Computed values

orthorhombic B$_{3}$N$_{2}$P (Fmm2, #42)
functional: r2SCAN+D3(BJ)
longest distance from P to its first shell of neighbours: 1.857 Å

monoclinic In$_{2}$AlP$_{3}$ (C2/m, #12), (001)-plane biaxial strain: +0.75%
functional: r²SCAN
longest distance from P to its first shell of neighbours: 2.800 Å
strain normal to the (001) plane: -0.709 %

monoclinic GaAl$_{5}$P$_{4}$As$_{2}$ (Cm, #8), (001)-plane biaxial strain: +2%
functional: r²SCAN
longest distance from P to its first shell of neighbours: 2.422 Å
strain normal to the (001) plane: -1.539 %

orthorhombic In$_{3}$AlP$_{2}$Sb$_{2}$ (Amm2, #38), [100] axis strained uniaxially by -2%
functional: r²SCAN
longest distance from P to its first shell of neighbours: 2.607 Å
mean transverse strain: 0.526 %

Sc4PAsBi2 (P2/m), -1% biaxial strain in the (010) plane
functional: r²SCAN
longest distance from P to its first shell of neighbours: 2.713 Å
strain normal to the (010) plane: 0.724 %

Zn3P2O8 (P-1)
functional: HSE
longest distance from P to its first shell of neighbours: 1.551 Å

orthorhombic Mg$_{3}$P$_{2}$O$_{8}$ (Cmce, #64), (001)-plane biaxial strain: +1%
functional: r²SCAN
longest distance from P to its first shell of neighbours: 1.590 Å
strain normal to the (001) plane: -0.666 %

monoclinic TaNb$_{3}$As$_{2}$P$_{2}$ (C2, #5), (001)-plane biaxial strain: +1.5%
functional: r²SCAN
longest distance from P to its first shell of neighbours: 2.610 Å
strain normal to the (001) plane: -0.627 %

monoclinic In$_{3}$GaPAs$_{3}$ (Cm, #8), (001)-plane biaxial strain: +1%
functional: r²SCAN
longest distance from P to its first shell of neighbours: 2.599 Å
strain normal to the (001) plane: -0.852 %